Computed values

We ran r²SCAN on Hf2GaC [R3m] (at 6 GPa) and found that its ΔV/V0 is -3.740 %.
We ran LDA on ScBiO4 [Cmmm] and found that its formation enthalpy is -2.27 eV/atom.
When MnO3Cl [Cmc21] (at 2 GPa) is calculated with HISS, the calculated Eg is 3.49 eV.
We ran LDA on Nb2Fe3Al [P4/mmm] and found that its DOS near EF (about ±0.2 eV) is 0.793 states/eV per atom, its spin polarisation of the electronic states near the Fermi level is 52.87 % and its largest atomic spin magnetic moment is 0.862 Bohr magnetons.